Compound & Symmetry & System & Method & Remark & Electron band mass [mₑ] \\
\hline
LaTaO$_{4}$ & #141 & - & vdW-DF-cx & - & 0.75 \\
C$_{3}$H$_{5}$NS$_{2}$ & #2 & - & r²SCAN+D3(BJ) & - & 3.29 \\
KScS$_{2}$ & #194 & - & r²SCAN & - & 0.74 \\
W3CrO12 & Cm & at 5 GPa & GGA-PBEsol & doubtful & 0.91 \\
KIBr2 & P63/mmc & - & GGA-PBEsol & - & 0.69 \\
YGaAl$_{2}$N$_{4}$ & #12 & - & r²SCAN & - & 0.48 \\
Mg$_{4}$SnS$_{3}$Te$_{2}$ & #160 & - & r²SCAN+rVV10 & - & 0.31 \\
MgCd2Cl6 & C2/m & on the lattice of MgZn2Cl6 & vdW-DF2 & - & 0.39 \\
MgZn$_{4}$S$_{3}$Se$_{2}$ & #44 & - & vdW-DF2 & - & 0.15 \\
Al$_{4}$As$_{3}$Sb & #115 & - & MS1 & doubtful & 0.26 \\
C4H20Cl6Ir2O6 & P-1 & +3% uniaxial strain along [100], other dimensions held & r²SCAN+D3(BJ) & doubtful & 4.25 \\
C4Cl6Ge2O4Ru & P21/c & at 2 GPa & optB88-vdW & doubtful & 4.14 \\